CuZn7Ge8N16 in P1, #1 by r²SCAN => mass density 6.08 g cm⁻³, energy relative to the most stable decomposition products 42 meV/atom, E_coh 4.07 eV per atom
Sc17Ti4Ta4C21 in P-1, #2 by r²SCAN => volume per atom 13.2 Å³ per atom
Cs2Gd5Au2As5 in I4/mmm, #139 by r²SCAN => calculated band gap 0.00 eV
TaV2Ge2C2 in P-3m1, #164 by PBEsol => volume per atom 12.5 Å³ per atom
Ag7Au2 in P-31m, #162, (0001) slab by r²SCAN => WF 4.54 eV
Al8P6Te3 in P3m1, #156, (11-20) slab by r²SCAN => surface energy σ 0.66 J m-2
CuP15 in P-1 by r²SCAN => electronic contribution to the dielectric constant from r2SCAN 8.00
HfTaNbC3 in C2/m, #12 by r²SCAN => mass density 11.69 g cm⁻³, energy relative to the most stable decomposition products 4 meV/atom, E_coh 8.10 eV per atom, N(EF) 0.27 per eV per atom
Ta3Ir4Al2Sb3 in P-43m, #215 by evGW0 => calculated band gap 0.93 eV
GdInO3 in P63cm, neutral O vacancy by r²SCAN => total magnetic moment change ΔM upon vacancy formation 0.00 Bohr magnetons
BaZr2Si2O in Pmmn by r²SCAN => volume per atom 18.8 Å³ per atom
PbSnNb2S4 in P-3m1, #164 by r2SCAN+rVV10 => volume per atom 21.4 Å³ per atom
silver tellurite (Ag2TeO3) in P2_1/c, #14 by HSEsol => E_f -0.56 eV per atom
Zn35Pd2O39 in P3, #143 by HSE06 => net magnetization 0.00 μB/atom
Be2Sc2Al4O11 in C2/c, #15 by r²SCAN => E_f -3.26 eV per atom
MgCuGaSn3As6 in P3m1, #156 by r2SCAN+rVV10 => mass density 5.87 g cm⁻³, energy relative to the most stable decomposition products 137 meV/atom, E_coh 3.26 eV per atom, N(EF) 0.22 per eV per atom